{"compound": "tantalum tungsten molybdenum nitride TaW3Mo3N7", "space_group": "Cm", "method": "TM", "density of electronic states g(E) within roughly 0.4 eV on either side of the Fermi level [states/eV per atom]": 0.492}
{"compound": "Ca-Mg-Cu compound CaMgCu", "space_group": "P21/c", "system": "In_Mg, 1 out of 8", "method": "optB88-vdW", "density of electronic states g(E) within roughly 0.4 eV on either side of the Fermi level [states/eV per atom]": 0.560}
{"compound": "V-Au compound VAu3", "space_group": "Pmmn", "method": "DFT (LDA)", "density of electronic states g(E) within roughly 0.4 eV on either side of the Fermi level [states/eV per atom]": 0.864, "highest spin magnetic moment among all atomic sites [μ_B]": 2.123}
{"compound": "Rh5In6", "space_group": "Immm", "method": "DFT-PBEsol", "density of electronic states g(E) within roughly 0.4 eV on either side of the Fermi level [states/eV per atom]": 0.422}
{"compound": "Y4Ir2Pd", "space_group": "C2/m", "method": "DFT-PBEsol", "density of electronic states g(E) within roughly 0.4 eV on either side of the Fermi level [states/eV per atom]": 0.528}
{"compound": "Ir-Cu-Al compound IrCu2Al3", "space_group": "P4/mmm", "method": "rVV10", "density of electronic states g(E) within roughly 0.4 eV on either side of the Fermi level [states/eV per atom]": 0.321}
{"compound": "La-Sc-Zr-Pt compound LaScZrPt2", "space_group": "F222", "method": "DFT-PBEsol", "density of electronic states g(E) within roughly 0.4 eV on either side of the Fermi level [states/eV per atom]": 0.809, "Voigt–Reuss–Hill shear modulus [GPa]": 28.98, "Young's modulus (Voigt–Reuss–Hill average) [GPa]": 80.16, "Poisson's ratio from the Hill-averaged bulk and shear moduli": 0.383, "vL (polycrystal) [km s⁻¹]": 3.947, "transverse wave speed cT in a polycrystalline solid [km s⁻¹]": 1.717}
{"compound": "vanadium palladium telluride VPdTe4", "system": "Bi_V in a sheet, 1 out of 6", "method": "DFT-PBEsol", "density of electronic states g(E) within roughly 0.4 eV on either side of the Fermi level [states/eV per atom]": 0.482, "spin polarization near the Fermi level [%]": 8.68, "total magnetization of the cell [μ_B]": 0.763, "highest spin magnetic moment among all atomic sites [μ_B]": 0.370}